r2SCAN+rVV10 gives HgAlTeI (space group P3m1) an energy cost of exfoliation per unit area (ΔE_exf) of 18.2 meV Å⁻², an energy cost per atom of exfoliating a layer of 67 meV atom⁻¹, a vacuum level difference between the two sides of the monolayer of 1.03 eV and an out-of-plane distance between a layer's outermost nuclei of 6.67 Å.
r2SCAN+rVV10 gives PaOI (space group R-3m) an energy cost of exfoliation per unit area (ΔE_exf) of 16.9 meV Å⁻², an energy cost per atom of exfoliating a layer of 38 meV atom⁻¹ and an ionisation energy I of the free-standing layer of 3.97 eV.
r2SCAN+rVV10 gives SrMgN (space group Cmcm) an energy cost of exfoliation per unit area (ΔE_exf) of 51.6 meV Å⁻², an energy cost per atom of exfoliating a layer of 124 meV atom⁻¹, an exfoliation energy relative to a lower-energy bulk stacking of 54.8 meV Å⁻², a density of states D(EF) of the free-standing layer of 0.28 per eV per atom and a work function of the layer of 3.02 eV.
r2SCAN+U+rVV10 predicts that Ti2BrCl3 (space group Pmn21) has an energy cost of exfoliation per unit area (ΔE_exf) of 12.2 meV Å⁻², an energy cost per atom of exfoliating a layer of 50 meV atom⁻¹, a vacuum level difference between the two sides of the monolayer of 0.02 eV and a net magnetisation M of the isolated layer of 0.00 μB per formula unit.
r2SCAN+rVV10 gives BaCaNiGa (space group R3m) an energy cost of exfoliation per unit area (ΔE_exf) of 39.9 meV Å⁻², an energy cost per atom of exfoliating a layer of 154 meV atom⁻¹, an exfoliation energy relative to a lower-energy bulk stacking of 40.4 meV Å⁻², a density of states D(EF) of the free-standing layer of 0.94 per eV per atom and a vacuum level difference between the two sides of the monolayer of 0.16 eV.
r2SCAN+rVV10 gives Sn2SeS3 (space group Pm) an energy cost of exfoliation per unit area (ΔE_exf) of 16.2 meV Å⁻², an energy cost per atom of exfoliating a layer of 64 meV atom⁻¹ and a vacuum level difference between the two sides of the monolayer of 0.18 eV.
r2SCAN+U+rVV10 gives ScVCl6 (space group C2/c) an energy cost of exfoliation per unit area (ΔE_exf) of 11.4 meV Å⁻², an energy cost per atom of exfoliating a layer of 48 meV atom⁻¹, an exfoliation energy relative to a lower-energy bulk stacking of 11.8 meV Å⁻² and an ionisation energy I of the free-standing layer of 7.42 eV.
r2SCAN+rVV10 gives P (space group P2/m) an energy cost of exfoliation per unit area (ΔE_exf) of 22.4 meV Å⁻², an energy cost per atom of exfoliating a layer of 83 meV atom⁻¹, an exfoliation energy relative to a lower-energy bulk stacking of 24.8 meV Å⁻², an ionisation energy I of the free-standing layer of 5.19 eV and an electron affinity of the monolayer of 4.17 eV.
r2SCAN+rVV10 gives TaPd2Se3 (space group P21/m) an energy cost of exfoliation per unit area (ΔE_exf) of 23.8 meV Å⁻², an energy cost per atom of exfoliating a layer of 80 meV atom⁻¹, a density of states D(EF) of the free-standing layer of 0.28 per eV per atom, a work function of the layer of 5.24 eV and an out-of-plane distance between a layer's outermost nuclei of 3.74 Å.
r2SCAN+rVV10 predicts that DySI (space group Pmmn) (remark: 4f levels left out) has an energy cost of exfoliation per unit area (ΔE_exf) of 11.9 meV Å⁻², an energy cost per atom of exfoliating a layer of 44 meV atom⁻¹, an ionisation energy I of the free-standing layer of 6.90 eV, an electron affinity of the monolayer of 3.75 eV and an out-of-plane distance between a layer's outermost nuclei of 6.67 Å.
r2SCAN+rVV10 predicts that LiUI4 (space group C2/m) has an energy cost of exfoliation per unit area (ΔE_exf) of 10.9 meV Å⁻², an energy cost per atom of exfoliating a layer of 61 meV atom⁻¹, an exfoliation energy relative to a lower-energy bulk stacking of 11.5 meV Å⁻² and an ionisation energy I of the free-standing layer of 4.90 eV.
r2SCAN+rVV10 predicts that Sn2TeSe2 (space group R-3m) has an energy cost of exfoliation per unit area (ΔE_exf) of 20.4 meV Å⁻², an energy cost per atom of exfoliating a layer of 59 meV atom⁻¹, an exfoliation energy relative to a lower-energy bulk stacking of 20.7 meV Å⁻², a density of states D(EF) of the free-standing layer of 0.43 per eV per atom and a work function of the layer of 5.17 eV.